crystal & space group & case & method & remark & result \\
\hline
cubic BaSnO$_{3}$ & - & K$_{\mathrm{Ba}}$ defect & r2SCAN with HSE06 band edges & further charges may be stable & transition level above valence band (0/-1) 0.52 eV; transition level below conduction band (0/-1) 2.00 eV \\
LiBeN & P2$_{1}$/c, No. 14 & Li$_{\mathrm{Be}}$ defect & hybrid DFT (HSE06) & - & transition level above valence band (+1/0) 0.37 eV; transition level below conduction band (+1/0) 3.53 eV; transition level above valence band (0/-1) 0.91 eV; transition level below conduction band (0/-1) 2.99 eV \\
geikielite (MgTiO$_{3}$) & R-3, No. 148 & Cl$_{\mathrm{O}}$ defect & r2SCAN with HSE06 band edges & further charges may be stable & transition level above valence band (+1/0) 4.05 eV; transition level below conduction band (+1/0) 1.26 eV \\
AgPO$_{3}$ & P2$_{1}$/c, No. 14 & Cl$_{\mathrm{O}}$ defect, site 4e at 0.12 0.49 0.67 & r2SCAN with HSE06 band edges & - & transition level above valence band (+1/-1) 2.24 eV; transition level below conduction band (+1/-1) 1.58 eV \\
SrCaP$_{2}$ & P-62m, No. 189 & H$_{\mathrm{i}}$ defect & DD-RSH-CAM & - & transition level above valence band (+1/-1) 0.41 eV; transition level below conduction band (+1/-1) 0.94 eV \\
ferroelectric orthorhombic HfO$_{2}$ & - & Sc$_{\mathrm{Hf}}$-Sc$_{\mathrm{Hf}}$ complex & DFT (r2SCAN) & the host may rearrange around Sc_Hf–Sc_Hf(+1) & transition level above valence band (+1/0) -0.08 eV \\
monoclinic Ba$_{2}$TiO$_{4}$ & - & C$_{\mathrm{O}}$ defect, site 4e at 0.14 0.68 0.64 & r2SCAN with HSE06 band edges & further charges may be stable & transition level above valence band (+4/+1) 2.74 eV; transition level below conduction band (+4/+1) 3.00 eV; transition level above valence band (+1/0) 3.19 eV; transition level below conduction band (+1/0) 2.54 eV; transition level above valence band (0/-1) 3.31 eV; transition level below conduction band (0/-1) 2.43 eV \\
Cu6Hg3As4S12 & R3 & Se on As's site, site 9b at 0.17 0.12 0.99 & r2SCAN with HSE06 band edges & further charges may be stable & transition level above valence band (+1/0) 0.48 eV; transition level below conduction band (+1/0) 0.77 eV; transition level above valence band (0/-1) 0.69 eV; transition level below conduction band (0/-1) 0.56 eV; transition level above valence band (-1/-3) 1.09 eV; transition level below conduction band (-1/-3) 0.16 eV \\
AlN & P4$_{2}$/mnm, No. 136 & V$_{\mathrm{N}}$ defect & r2SCAN with HSE06 band edges & - & transition level above valence band (+3/+2) 0.51 eV; transition level below conduction band (+3/+2) 4.69 eV; transition level above valence band (+2/+1) 0.89 eV; transition level below conduction band (+2/+1) 4.32 eV; transition level above valence band (+1/0) 4.09 eV; transition level below conduction band (+1/0) 1.12 eV \\
Mg$_{2}$AsN$_{3}$ & Cmc2$_{1}$, No. 36 & O$_{\mathrm{N}}$ defect, site 8b at 0.15 0.19 0.41 & r2SCAN with HSE06 band edges & - & transition level above valence band (+1/-1) 3.07 eV; transition level below conduction band (+1/-1) 1.03 eV \\
tungstenite (WS$_{2}$) & P6$_{3}$/mmc, No. 194 & Tm$_{\mathrm{W}}$ defect & hybrid DFT (HSE06) & further charges may be stable; 4f levels left out & transition level above valence band (0/-1) 0.21 eV; transition level below conduction band (0/-1) 1.45 eV \\
PdP$_{2}$ & C2/c, No. 15 & S$_{\mathrm{P}}$ defect & hybrid DFT (HSE06) & further charges may be stable & transition level above valence band (+1/0) 1.00 eV; transition level below conduction band (+1/0) 0.00 eV \\
Bi$_{4}$Ta$_{2}$O$_{11}$ & P-1, No. 2 & Ta$_{\mathrm{Bi}}$ defect, site 2i at 0.25 0.87 0.02 & r2SCAN with HSE06 band edges & further charges may be stable & transition level above valence band (+2/+1) 3.02 eV; transition level below conduction band (+2/+1) 1.04 eV \\
alpha-Al$_{2}$O$_{3}$ & R-3c, No. 167 & V$_{\mathrm{Al}}$-Zn$_{\mathrm{Al}}$ complex & hybrid DFT (HSE06) & Zn_Al–v_Al(+1) can rearrange into a lower defect; Zn_Al–v_Al(0) can rearrange into a lower defect; Zn_Al–v_Al can rearrange into a lower defect & transition level above valence band (+1/0) 0.82 eV; transition level below conduction band (+1/0) 7.29 eV \\
Ag$_{3}$BO$_{3}$ & R-3c, No. 167 & V$_{\mathrm{O}}$ defect & hybrid DFT (HSE06) & further charges may be stable & transition level above valence band (+2/0) 1.02 eV; transition level below conduction band (+2/0) 1.19 eV \\
Aurivillius-phase CaBi$_{2}$Ta$_{2}$O$_{9}$ & Cmc2$_{1}$, No. 36 & N$_{\mathrm{O}}$ defect, site 8b at 0.09 0.45 0.15 & DD-RSH-CAM & - & transition level above valence band (+3/+2) 0.71 eV; transition level below conduction band (+3/+2) 4.29 eV \\